crystal	case	method	remark	electron affinity χ [eV]
InS (indium monosulfide)	two-dimensional structure	HSE06@PBE	-	4.43
Ga2TeSe	two-dimensional structure	r2SCAN+D3(BJ)	doubtful	3.53
SnO (tin monoxide)	two-dimensional structure, +0.5% biaxial strain in its plane	DFT-PBE	-	2.82
SnPtS4 (tin platinum sulfide)	two-dimensional structure, +2.4% biaxial strain in its plane	DFT-PBEsol	-	4.88
MoTe2 (molybdenum ditelluride)	two-dimensional structure	DFT-PBEsol	-	3.71
ScSbSeTe2	sheet, +1.2% biaxial strain in its plane	revTPSS	doubtful	5.05
PtSe2 (platinum diselenide)	two-dimensional structure, on the lattice of PtS2	PW91	-	4.34
CdZnCl4 (cadmium zinc chloride)	two-dimensional structure, +3% biaxial strain in its plane	DFT (LDA)	-	4.64